baryte (BaSO4), (001) surface, 7.1 Å slab / r2SCAN meta-GGA / ionization energy 7.0 eV
YTaN2O (Pnma), (110) surface, 9.2 Å film / GGA-PBEsol / ionization energy 5.4 eV
rhombohedral KUF6(11-20) slab (#148), 3.8 Å slab / r2SCAN meta-GGA / ionization energy 6.7 eV
orthorhombic LaAuS2(001) slab (#51), 11.5 Å slab / HSE06 hybrid DFT / ionization energy 4.9 eV
tetragonal ordered In0.8Ga0.2As(100) slab (#82), 19.0 Å slab / GGA-PBEsol / ionization energy 4.7 eV
tetragonal K4AgCl5(100) slab (#79), 19.1 Å slab / r2SCAN meta-GGA / ionization energy 5.4 eV
tetragonal Zn2SnSiAs4(100) slab (#121), 11.4 Å slab / HSE06 hybrid DFT / ionization energy 5.6 eV
rhombohedral SrCa8Bi6(0001) slab (#148), 14.5 Å slab / HSE06 hybrid DFT / ionization energy 3.6 eV
trigonal ordered Hg0.25Zn0.75S(11-20) slab (#156), 9.6 Å slab / r2SCAN meta-GGA / ionization energy 6.1 eV
orthorhombic PbO2(100) slab (#62), 12.2 Å slab / HSE06 hybrid DFT (remark: doubtful: this k-mesh is coarse for a metal) / ionization energy 7.8 eV
BaAg2HfSe4 (I222), (001) surface, 4.2 Å film / r2SCAN meta-GGA / ionization energy 5.8 eV
Ba2MgBi2 (Cmc21), (100) surface, 7.5 Å film / HSEsol / ionization energy 3.6 eV
monoclinic CaPS3 (#12), two-dimensional (2D) nanosheet, 1 layer thick / DFT-LDA / ionization energy 7.0 eV
monoclinic NaPSe3(110) slab (#12), 12.0 Å slab / r2SCAN meta-GGA / ionization energy 5.7 eV
K2HfH6 (P-62m), (10-10) surface, 21.7 Å film / TASK / ionization energy 3.8 eV
rhombohedral RhAl3S6(11-20) slab (#148), 12.0 Å slab / r2SCAN meta-GGA / ionization energy 6.6 eV